First-principles data

When SrPb₃Dy₂Ta₂O₁₂ (space group P2₁, no. 4) is calculated with r²SCAN, the bulk modulus B0 is 116 GPa.
We ran r²SCAN on V₆ReFe₃ (space group R3̄m, no. 166) and found that its net magnetization is 0.00 Bohr magnetons per atom.
We ran r2SCAN+rVV10 on Ba₃Se₄ (space group C2/m, no. 12) and found that its shear modulus is 15 GPa and its Young's modulus is 39 GPa.
When Cs₄BaSr₃As₄O₁₂ (space group P3, no. 143) is calculated with r²SCAN, the formation energy from the elements is -2.20 eV atom⁻¹.
When Ba₇Ca₂Mn₅O₂₀ (space group C2, no. 5) is calculated with r2SCAN+U, the formation energy from the elements is -2.64 eV atom⁻¹.
When Zr2O3S (space group P4/nmm) is calculated with r2SCAN+rVV10, the density ρ is 5.91 g/cc, the signed distance to the hull of all other phases (positive above) is 26 meV/atom and the cohesive energy of the solid is 7.21 eV atom⁻¹.
We ran r²SCAN on the (103) face of C11b NbSi₂ and found that its vacuum work function is 4.39 eV. Measurements on NbSi2 (P6222) find a work function of 4.18 eV (298 K).
When CuAu4Sn (space group R3) is calculated with r2SCAN, from the Fermi surface, the mean free-carrier plasma frequency ωpl is 6.05 eV.
When Ni₂In₃SnO₈ (space group C2/m, no. 12) is calculated with r2SCAN, from the Fermi surface, the mean free-carrier plasma frequency ωpl is 2.49 eV.
We ran optB86b-vdW on KSi₂ (space group P3̄m1, no. 164) and found that its density ρ is 2.09 g/cc, its signed distance to the hull of all other phases (positive above) is 72 meV/atom and its electronic DOS g(EF) is 0.37 per eV per atom.
When Y₃Te₂Se (space group P3̄m1, no. 164) is calculated with r²SCAN, the current spin polarization P (majority minus minority) is 0.00 %, the lowest plasma frequency ωp along any direction is 4.31 eV, the maximum plasma frequency over all directions is 4.50 eV, the bulk resistivity times mean free path, ρ0λ is 15.6 10⁻¹⁶ Ω m², the ρ × λ (best axis) is 15.4 10⁻¹⁶ Ω m² and the worst-axis ρλ product is 16.0 10⁻¹⁶ Ω m².
When the (101̄1) face of Li₄CuGa₂ (space group R3̄m, no. 166) is calculated with r²SCAN, the surface formation energy is 0.66 J/m².
We ran r2SCAN+rVV10 on LiIn₂S₄ (space group Fd3̄m, no. 227) and found that its current spin polarization P (majority minus minority) is -97 %, its vF (rms) is 2.00 10⁵ m/s, its lowest plasma frequency ωp along any direction is 1.57 eV, its bulk resistivity times mean free path, ρ0λ is 43.1 10⁻¹⁶ Ω m², its ρ × λ (best axis) is 43.1 10⁻¹⁶ Ω m² and its worst-axis ρλ product is 43.1 10⁻¹⁶ Ω m².
We ran r²SCAN on Li₃MgHf₁₂N₁₆ (space group Im3̄m, no. 229) and found that its volume is 11.1 Å³ per atom.
We ran G0W0@r2SCAN on SrNiH3 (space group Pm-3m) and found that its G0W0 electron lifetime at 2 eV is 15.3 fs, its G0W0 electron inelastic scattering length at 2 eV is 7.0 nm, its G0W0 electron inelastic scattering length at 5 eV is 1.2 nm, its G0W0 hole lifetime at 2 eV is 5.6 fs and its hole λ_inel (2 eV, G₀W₀) is 0.5 nm.
When Nb₆SiSb (space group F4₁32, no. 210) is calculated with r²SCAN, the bulk modulus B0 is 182 GPa.